Crystal & Symmetry & Method & Atomic volume [Å^3/atom] \\
\hline
tetragonal Zr4CN2 & #119 & rev-vdW-DF2 & 14.1 \\